{"formula": "cubic BaTiO3", "case": "+1.8% shear strain between [110] and [001]", "xc": "CHGNet 0.3.0 (machine-learned potential)", "energy relative to the unstrained cell [meV/atom]": 1.234, "shear stress [GPa]": 1.687}
{"formula": "CaY6Ag", "sg": "P-6m2, No. 187", "xc": "PET-OMAD-S (machine-learned potential)", "formation energy [eV/atom]": 0.09}
{"formula": "ordered Sn0.375Si0.125Ge0.5", "sg": "Amm2, No. 38", "xc": "PBE", "volume [Å³/atom]": 28.0}
{"formula": "SnZr5N8", "sg": "R-3m, No. 166", "xc": "MACE-MPA-0 (machine-learned potential)", "formation energy [eV/atom]": -1.15}
{"formula": "ordered NiS0.5Te0.5", "sg": "R3m, No. 160", "xc": "PBE+D3(BJ)", "volume [Å³/atom]": 16.6}
{"formula": "TlGa2P3", "sg": "I-4m2, No. 119", "xc": "PBE", "volume [Å³/atom]": 23.1}
{"formula": "zinc-blende CdSe", "sg": "F-43m", "xc": "LDA", "elastic constant C44 [GPa]": 24.09}
{"formula": "RbAgAu6S4", "sg": "Cm, No. 8", "xc": "HSE06@PBE", "calculated smallest direct gap [eV]": 1.728}
{"formula": "Pb7S4Se3", "sg": "R-3m, No. 166", "case": "+1.5% uniaxial strain along [0001]", "xc": "PET-OMat-S (machine-learned potential)", "energy relative to the unstrained cell [meV/atom]": 0.800, "uniaxial stress, positive in tension [GPa]": 0.620}
{"formula": "ScBN2", "sg": "Pmmn, No. 59", "case": "on the lattice of AlBN2", "xc": "rev-vdW-DF2", "electron effective mass [m_e]": 0.66}
{"formula": "GeCSi6", "sg": "R3", "case": "-3% biaxial strain in the (0001) plane, other dimensions held", "xc": "r²SCAN", "mean distance to the nearest neighbour [Å]": 2.093, "shortest distance from C to its first shell of neighbours [Å]": 1.964, "longest distance from C to its first shell of neighbours [Å]": 2.074}
{"formula": "In2AlGaAs4", "sg": "Pm, No. 6", "xc": "PBEsol", "remark": "doubtful: the gap is so narrow that the bands may be inverted", "hole mass (harmonic mean over directions) [m_e]": 0.055}
{"formula": "CdZn2PAs", "sg": "P4mm, No. 99", "xc": "PET-OMat-S (machine-learned potential)", "lowest optical phonon at the zone centre (negative if imaginary) [cm⁻¹]": -26.74}
{"formula": "CsHgAs3O6", "sg": "R3, No. 146", "xc": "PBEsol", "formation energy [eV/atom]": -1.18}
{"formula": "TaSbO5", "sg": "I4mm, No. 107", "case": "at 4.5 GPa", "xc": "PBEsol", "calculated smallest direct gap [eV]": 2.032}
{"formula": "MgTbCo", "sg": "Pnma, No. 62", "xc": "PBE", "formation energy [eV/atom]": -0.11}